DFT results

According to DFT-r2SCAN, Zr$_2$TiSn [P4/mmm, tetragonal] has an energy of formation of -0.4 eV per atom. At the DFT-r2SCAN level, Sc2FeAl3 [P63/mmc] shows an energy of formation of -0.5 eV per atom. According to DFT-r2SCAN, SrAsH [P2$_1$/m, monoclinic] has an energy of formation of -0.9 eV per atom. According to r2SCAN+rVV10, AlIrBr$_6$ [C2, monoclinic] has an energy of formation of -0.8 eV per atom.